Simulation summary

formula; space group; case; method; atomic volume [Å3/atom]
monoclinic HfTi5C3N3; Cm; -; DFT (PBEsol); 10
tetragonal Cs3CuF5; P4/mbm; uniaxial strain ε = +3% along [110]; r2SCAN meta-GGA; 23